First-principles data

bromine-terminated silicon (100) in the 2×1 reconstruction (one Br at each end of every dimer), one impact of a neutral 5 eV Cl atom, normal incidence, b(Br) = 0.93 Å and b(Si) = 0.70 Å, with Br 2.1 Å above the top and Si at it, T_s = 0 K, depth counted from the highest atom of the host, positive below by r2SCAN molecular dynamics (remark: one trajectory, not a mean) -> gain in potential energy (at 1.3 fs) -0.29 eV, gain in potential energy (at 13 fs) -0.35 eV, gain in potential energy (at 24.7 fs) -0.35 eV, gain in potential energy (at 36.6 fs) 0.61 eV, gain in potential energy (at 47.3 fs) 2.68 eV, gain in potential energy (at 56.3 fs) 1.38 eV
the gas-phase protolysis WHCp2Cl + HCl → WCp2Cl2 + H2 by transition-state theory with Eckart tunneling on ωB97M-V//ωB97X-D3(BJ) (remark: this method missed its lab check on rates) -> log10 of the reaction probability per collision (100 °C, high-pressure limit) -23.0, log10 of the reaction probability per collision (200 °C, high-pressure limit) -18.9, log10 of the reaction probability per collision (300 °C, high-pressure limit) -16.2, log10 of the reaction probability per collision (400 °C, high-pressure limit) -14.2